First-principles data

Calculations on ordered Mn2Ga0.5Al0.5(010) surface (space group P-1, No. 2) (half a plane of Al termination above Mn) with r²SCAN yield a work function of 4.2 eV.
Calculations on NbPSe(001) surface (space group Immm, No. 71) (Se termination above Nb) with r²SCAN yield a work function of 5.2 eV.
Calculations on the (100) surface of YScCu (space group Pnma) (ending in Cu over Sc) with r²SCAN yield a work function of 3.4 eV.
With r²SCAN, we obtain for Ce5C6Br3(001) surface (space group C2/m, No. 12) (Br termination above Br and Ce) a work function of 3.9 eV.
Calculations on Ta5Si(001) surface (space group Cmmm, No. 65) (3 Ta termination above Ta2Si) with r²SCAN yield a work function of 4.5 eV.
Calculations on Mg5Zn(100) surface (space group P4/mmm, No. 123) (3 Mg termination above Mg2Zn) with r²SCAN yield a work function of 3.6 eV.
With r²SCAN, we obtain for BaAuSn3(101) surface (space group I4mm, No. 107) (Ba termination above Sn and Sn) a work function of 2.2 eV.
Calculations on the (100) surface of YScCu2As4 (space group P4mm) (ending in YCuAs2 over ScCuAs2) with r²SCAN yield a work function of 4.0 eV.
Calculations on Nb5Bi(010) surface (space group Cmmm, No. 65) (Nb termination above Nb and Nb) with r²SCAN yield a work function of 4.4 eV.
With r²SCAN, we obtain for Zr2Co6B(100) surface (space group Fm-3m, No. 225) (half a plane of Co termination above Co4B) a work function of 4.5 eV.
Calculations on ZrNbC2(10-14) surface (space group R-3m, No. 166) (ZrNbC2 termination above ZrNbC2) with r²SCAN yield a work function of 3.5 eV.
With r²SCAN, we obtain for Hf3Pd4P3(101) surface (space group Pnma, No. 62) (Pd (out of PdP) termination above Hf, Pd, P (out of PdP) and PdP) a work function of 4.0 eV.
With r²SCAN, we obtain for the (2-1-12) surface of Zr6CN (space group P-31c) (ending in 2 Zr over Zr) a work function of 3.7 eV.
With r²SCAN, we obtain for the (110) surface of NbAu (space group Cmme) (ending in half a plane of NbAu over NbAu) a work function of 4.3 eV.
With r²SCAN, we obtain for the (10-11) surface of CaIr2P2 (space group P3221) (ending in half a plane of Ir over P) a work function of 4.5 eV.
Calculations on the (101) surface of Hf2NbIn (space group P4/mmm) (ending in Nb over Hf) with r²SCAN yield a work function of 3.6 eV.